First-principles data

Formula  System  Functional  Remark  Result
aqueous conversion of [Au(SO4)(OH)(H2O)2] (square planar, singlet, ligand bound by 1 sulfuryl O) to [Au(HSO4)(OH)2(H2O)] (square planar, singlet, ligand bound by 1 sulfuryl O, protonated at sulfuryl O)  balanced by liquid water; ligand, in any protonation state: sulfate  r²SCAN-D4/SMD//B3LYP-D4 with no outer waters  not checked against measurements  standard Gibbs energy change at 25 °C -1.3 kJ/mol
α-cristobalite SiO2(101) surface with 4.9 single silanol groups per nm²  band of the Si-O stretch of OH bonded to Hf and Si (one mode per cell) at the reacting site after the step Hf-O-H* + SiH(NMe2)3 → Hf-O-SiH(NMe2)2* + HNMe2 (earlier: HfCl4 binds at O-H and loses Cl as HCl, then H2O replaces the grafted group's Cl with OH, releasing HCl (three times)), simulation cell of 1.6 nm²  DFT (PBEsol)  not checked against measurements; the product may have lower forms; rough, from few k-points  infrared intensity (per cell, summed over both in-plane directions) 280 km/mol
amorphous InGaZnO4 with 6.9 OH/nm²  reaction O-SnBr3* + H2O → O-SnBr2(OH)* + HBr (co-reactant's ligand exchange; following O-H* + SnBr4 → O-SnBr3* + HBr; the grafted Sn is bonded to three O of the surface), surface supercell of 1.16 nm²  r²SCAN+rVV10  one patch of a glass that a learned potential made; other bonds change too  length of the new Sn-O bond in the product 2.09 Å
gaseous ZrF4  name: zirconium tetrafluoride  G0W0@ωB97X-D3(BJ)//ωB97X-D3(BJ)  not checked against measurements  binding energy of occupied level 1 (counted from the highest, with levels of like energy grouped) 15.3 eV; binding energy of occupied level 2 (counted from the highest, with levels of like energy grouped) 16.1 eV; binding energy of occupied level 3 (counted from the highest, with levels of like energy grouped) 16.5 eV; binding energy of occupied level 4 (counted from the highest, with levels of like energy grouped) 35.7 eV; binding energy of occupied level 5 (counted from the highest, with levels of like energy grouped) 36.7 eV
one O2 molecule on free-standing graphene with a divacancy whose 4 rim atoms are replaced by O  -  HSE06-D3(BJ) on r²SCAN+rVV10 geometries  r2SCAN+rVV10 missed its lab check on the few such cases measured  adsorption energy (in its physisorption well, negative if bound) -0.072 eV
hydroxylated β-Ga2O3(010) (5.8 terminal OH/nm², 5.8 bridging OH/nm²)  surface Ga atom (bonded to 5 O, and to N of the adsorbate; 1.7 Å below the adsorbate-free surface's top heavy atom) beside the adsorbed product of the step O-H* + Ti(NMe2)4 → O-Ti(NMe2)3* + HNMe2, areal coverage of 0.73 per square nanometer  HSE06 ΔSCF on r²SCAN+rVV10 geometries  its lab check passed, but had no case like this; the product may have lower forms  core-level Ga 2p3/2 binding-energy shift (relative to the substrate's own line) -0.38 eV
H loss from cyclo[CH2CH2CH2CH2CH]* to the surface, giving cyclo[CH2CH2CH2CHCH]* + H*, on Al/Ru-terminated RuAl(110)  -  harmonic transition-state theory on RPBE//rev-vdW-DF2  -  log10 of the forward rate constant in s⁻¹ (200 °C) 12.8; log10 of the forward rate constant in s⁻¹ (300 °C) 12.9; log10 of the forward rate constant in s⁻¹ (400 °C) 13.0; log10 of the backward rate constant in s⁻¹ (300 °C, per site at unit coverages) 8.4
OH-covered monoclinic HfO2(-111) (2.3 terminal OH nm⁻², 2.3 bridging OH nm⁻²)  band of the bend of OH bonded to two Hf (the highest in wavenumber of 3 such; 2 modes per cell) at the reacting site before the step O-H* + HfCp2Cl2 → O-Hf(C5H5)2Cl* + HCl, simulation cell of 1.3 nm²  r²SCAN+rVV10  such values missed their lab check in r2SCAN+rVV10; other bonds also changed, which the equation doesn't show  harmonic wavenumber of the band's lowest mode 824 cm-1; harmonic wavenumber of the band's highest mode 835 cm-1